At the HSE12 level, ordered KSnP0.5Sb0.5 (P3m1) shows a calculated smallest direct gap of 0.830 eV.